DFT results

When Mg2HfV (P4/nmm) is calculated with r2SCAN, the volume per atom is 20.1 A^3/atom.
We ran r2SCAN+rVV10 on rhombohedral Ni3PdSb3 (R-3m, rhombohedral) and found that its theoretical density is 9.07 g/cm³, its formation energy ΔE_cp relative to the most competing phases is 43 meV/atom, its crystal binding energy relative to isolated atoms is 4.19 eV per atom and its electronic density of states at the Fermi level N(E_F) is 0.54 per eV per atom.
When chalcopyrite CuAlS2 (I-42d) is calculated with r2SCAN+rVV10, the formation energy per atom is -0.97 eV per atom.
We ran HSE06 on orthorhombic Nb2VS4 (Pbcm, orthorhombic) and found that its calculated E_gap is 0.55 eV.
When monoclinic AgVF5 (C2/c, monoclinic) (double counting: following, bands: pbesol, kelvin: 600) is calculated with PBEsol+DMFT at 600 K, the proportion of states on the magnetic ions at that gap's poorer edge is 0.00 %.
We ran r2SCAN+rVV10 on tetragonal ZnBeSe2 (P-4m2, tetragonal) and found that its theoretical density is 4.90 g/cm³, its formation energy ΔE_cp relative to the most competing phases is 28 meV/atom and its crystal binding energy relative to isolated atoms is 3.60 eV per atom.
We ran r2SCAN on triclinic MgSiO3 (P-1, triclinic) and found that its calculated E_gap is 5.14 eV. Measurements on MgSiO3 (enstatite, Pbca) find a band gap of 8.8 eV (300 K, normal-incidence specular reflectance).
When orthorhombic Y4Co19Ir (Amm2, orthorhombic) is calculated with r2SCAN, the formation energy per atom is -0.11 eV per atom.
We ran r2SCAN on orthorhombic Ni6Ga3GeAs2(3 0 1) surface (Pmn2_1, orthorhombic) (no spin) and found that its surface energy per unit area is 1.28 J m-2.
When rhombohedral Sr9Ni2Pd19 (R-3m, rhombohedral) is calculated with r2SCAN, the formation energy per atom is -0.58 eV per atom.
When tetragonal Fe2Co4AlSi(1 1 1) surface (P4/mmm, tetragonal) is calculated with r2SCAN, the surface energy per unit area is 2.83 J m-2.
We ran r2SCAN on orthorhombic Mg3PtO5 (Pmn2_1, orthorhombic) (no spin) and found that its theoretical density is 6.50 g/cm³ and its crystal binding energy relative to isolated atoms is 4.93 eV per atom.
When CoBTe3 (C2/m) is calculated with r2SCAN+rVV10, the volume per atom is 22.1 A^3/atom.
We ran r2SCAN on NaTaWN4 (P4/nmm) and found that its volume per atom is 13.1 A^3/atom.
We ran r2SCAN on tetragonal GeW2O6 (I4/mmm, tetragonal) and found that its calculated E_gap is 0.00 eV.
We ran r2SCAN+U on monoclinic MgNiZrO4 (P2/c, monoclinic) and found that its theoretical density is 5.26 g/cm³ and its formation energy ΔE_cp relative to the most competing phases is 45 meV/atom.
When Sn2Ge2Te3 (R-3m) is calculated with r2SCAN, the theoretical density is 5.74 g/cm³, the formation energy ΔE_cp relative to the most competing phases is 98 meV/atom, the crystal binding energy relative to isolated atoms is 3.07 eV per atom and the electronic density of states at the Fermi level N(E_F) is 0.12 per eV per atom.
We ran HSE06 on tetragonal Al2O3 (P4/m, tetragonal) and found that its calculated minimum direct energy gap is 6.67 eV. Experimentally, Al2O3 (sapphire, R-3c) has a band gap of 8.86 eV (perpendicular orientation).
When monoclinic YCu5S4 (C2/m, monoclinic) is calculated with r2SCAN+rVV10, the calculated E_gap is 0.42 eV.
When triclinic BaTi2O4 (P-1, triclinic) is calculated with r2SCAN+U, the maximum magnetic moment on an individual atom is 0.65 μ_B, the magnetisation μ_0M is 0.00 T and the energy gain of the FM state over the most stable alternative spin configuration is -18 meV per magnetic atom.
When epsilon-TaN (P-62m, hexagonal) is calculated with r2SCAN, the net magnetic moment μ is 0.00 μB per atom.
When monoclinic Ga(CO3)F (P2_1/c, monoclinic) is calculated with r2SCAN+rVV10, the theoretical density is 3.56 g/cm³, the formation energy ΔE_cp relative to the most competing phases is 4 meV/atom and the crystal binding energy relative to isolated atoms is 5.30 eV per atom.
When Y2Sc3Ni3 (Pbcm) is calculated with r2SCAN, the volume per atom is 20.3 A^3/atom.
When tetragonal KCN (P4mm, tetragonal) is calculated with a fit to the RPA's screening (on r2SCAN's bands), the inverse screening length is 1.37 Å⁻¹.
When monoclinic Na2BeO2(0 1 0) surface (C2/m, monoclinic) is calculated with r2SCAN, the surface energy per unit area is 0.53 J m-2.
When monoclinic RuReO4 (P2_1, monoclinic) is calculated with r2SCAN, the net magnetic moment μ is 0.00 μB per atom.
When orthorhombic AcCo2Ni3 (Pmma, orthorhombic) is calculated with r2SCAN, the volume per atom is 15.1 A^3/atom.
We ran G0W0@r2SCAN, with spin-orbit coupling where it matters, averaged at 300 K, over all directions on guanajuatite (Bi2Se3) (start: r²SCAN, carriers: electrons) and found that its average electron effective mass m_e* from G0W0 is 0.46 m_0.
We ran r2SCAN+rVV10 on 2H-NbSe2 and found that its theoretical density is 6.22 g/cm³, its formation energy ΔE_cp relative to the most competing phases is -48 meV/atom, its crystal binding energy relative to isolated atoms is 5.07 eV per atom and its electronic density of states at the Fermi level N(E_F) is 0.33 per eV per atom. When it is measured, the density is 6.3 g/cm³ (2H).
When hexagonal SrGaO (P6_3/mmc, hexagonal) is calculated with r2SCAN, the volume per atom is 19.6 A^3/atom.
We ran r2SCAN on orthorhombic TiGa3Si2 (Cmmm, orthorhombic) and found that its formation energy per atom is -0.22 eV per atom.
When tetragonal LiCu3Al4Te8 (P-4, tetragonal) is calculated with r2SCAN, the bulk elastic modulus is 49 GPa.